We ran r2SCAN shifted to the HSE06 gap+SOC on Bi2Te2O5(TeO3)2 [P21/c] and found that its principal refractive index at 589 nm (axis inclined 14° to c) is 2.29, its refractive index at 589 nm in a direction 29° from the a axis is 2.36 and its nb(589 nm) is 2.37. Measurements on Bi2Te2O5(TeO3)2 (chekhovichite, P21) find a refractive index of 2.45 (at 589 nm, least principal value).

When triclinic SnMgP2O7 [P-1] is calculated with r²SCAN, the O 2p orbital occupancy per atom is 5.1 and the O 2p-band center vs. VBM (occupied states) is -4.46 eV.

We ran r²SCAN on rhombohedral Pt8Ca3Sb [R3m] and found that its formation energy from the elements is -0.81 eV per atom.

When orthorhombic AuCu3Sr4 [Pmm2] is calculated with r²SCAN, the imaginary part of the interband dielectric function at 3 eV is 4.9 and the imaginary part of the interband dielectric function at 5 eV is 2.5.

When triclinic C20H24BrNO3 [P1] is calculated with r2SCAN+rVV10, the average electron effective mass is 8.60 m0.

We ran HSE06 on monoclinic Li3ScB2O6 [P2_1/c] and found that its calculated smallest direct band-gap energy Eg,dir is 6.74 eV and its calculated band gap in the presence of spin-orbit coupling is 6.70 eV.

We ran r²SCAN on monoclinic Ga4Ca3Si2 [C2/m] and found that its mean atomic volume is 21.9 A^3/atom.

We ran r²SCAN on orthorhombic CoMnMo [Imma] and found that its ħω_p is 3.38 eV, its rms band velocity at the Fermi level is 3.07 ×10⁵ m/s, its figure of merit ρ0λ is 14.3 ×10⁻¹⁶ Ω m², its minimum plasma frequency is 3.30 eV, its largest intraband plasma frequency is 3.46 eV and its ρλ product along the best axis is 14.0 ×10⁻¹⁶ Ω m².

We ran r²SCAN on orthorhombic Pt5Rh3 [Cmmm] and found that its mean Bader basin volume V_Bader of Rh is 13.5 Å^3 and its mean Bader basin volume V_Bader of Pt is 15.5 Å^3.

When rhombohedral MnZnSe2 [R3m] is calculated with r²SCAN, the effective mass of conduction electrons within the a–b plane is 0.18 m0 and the me* along c is 0.28 m0.

When ZnBeTe2 [Cm] is calculated with r2SCAN+rVV10, the hull distance is 27 meV per atom, the energy of cohesion is 3.12 eV per atom, the volumetric mass density is 5.43 g/cm^3 and the formation energy per atom including spin-orbit coupling is -0.461 eV per atom.

We ran r2SCAN shifted to the HSE06 gap on hexagonal ordered Cs0.5Li0.5NH2 [P6_222] and found that its zero-frequency electronic refractive index is 1.68, its electronic dielectric constant is 2.84, its RI at 589 nm is 1.71, its optical birefringence (λ → ∞) is 0.022, its birefringence at 589 nm is 0.031 and its Abbe number Vd is 32.

We ran r²SCAN on rhombohedral IrSr3KO6 [R-3c] and found that its formation energy from the elements is -2.24 eV per atom.

We ran r²SCAN on tetragonal SnK2F6 [P4_2/mnm] and found that its average partial charge on potassium by Bader partitioning is 0.92 e, its average partial charge on tin by Bader partitioning is 2.84 e and its average partial charge on fluorine by Bader partitioning is -0.78 e.

When orthorhombic RuW3V4 [Pmmm] is calculated with r²SCAN, the imaginary part of the interband dielectric function at 3 eV is 24 and the imaginary part of the interband dielectric function at 5 eV is 17.

We ran r2SCAN+rVV10 on monoclinic TlCsSiSe2S [C2/m] and found that its mean atomic volume is 31.7 A^3/atom.

When monoclinic IrSnTe [P2_1] is calculated with HSE06, the calculated smallest direct band-gap energy Eg,dir is 1.14 eV, the calculated band gap in the presence of spin-orbit coupling is 0.73 eV and the calculated direct gap Eg,dir with spin-orbit coupling included is 0.99 eV.

When orthorhombic Gd3O4Cl [Cmcm] is calculated with r²SCAN, the mean atomic volume is 17.8 A^3/atom.

We ran r2SCAN+rVV10 on monoclinic UAg2Cs2Te4 [C2/m] and found that its cesium electric field gradient (Vzz) is -4.85 ×10²¹ V/m², its (Vxx − Vyy)/Vzz at the Cs site is 0.06, its magnitude of CQ(Cs) is 0.402 MHz, its frequency of the uppermost Cs NQR line is 0.086 MHz, its silver electric field gradient (Vzz) is -1.13 ×10²¹ V/m² and its (Vxx − Vyy)/Vzz at the Ag site is 0.31.

When LaPdCuGe2 [P4/nmm] is calculated with r²SCAN, the magnitude of CQ(Pd) is 34.0 MHz, the frequency of the uppermost Pd NQR line is 10.2 MHz, the copper electric field gradient (Vzz) is -1.34 ×10²¹ V/m², the (Vxx − Vyy)/Vzz at the Cu site is 0.00, the magnitude of CQ(Cu) is 7.11 MHz and the frequency of the uppermost Cu NQR line is 3.55 MHz.

We ran HSE06 on monoclinic TaFeO4 [C2/m] and found that its calculated E_gap is 3.83 eV.

We ran r²SCAN on monoclinic Ga8Zn2Cu3 [P2/m] and found that its average partial charge on copper by Bader partitioning is -0.21 e, its average partial charge on zinc by Bader partitioning is -0.02 e and its average partial charge on gallium by Bader partitioning is 0.08 e.

We ran r²SCAN on orthorhombic In3Zr2Mg3 [Pmmm] and found that its ħω_p is 4.25 eV, its rms band velocity at the Fermi level is 6.49 ×10⁵ m/s, its figure of merit ρ0λ is 18.9 ×10⁻¹⁶ Ω m², its minimum plasma frequency is 4.07 eV, its largest intraband plasma frequency is 4.40 eV and its ρλ product along the best axis is 16.1 ×10⁻¹⁶ Ω m².

We ran r²SCAN on monoclinic Zn2Cu8Ge [C2/m] and found that its modulus of rigidity is 46.2 GPa, its tensile modulus is 125 GPa, its Poisson's ratio is 0.36, its volumetric mass density is 8.87 g/cm^3, its bulk modulus of elasticity is 146 GPa and its universal anisotropic index is 2.9.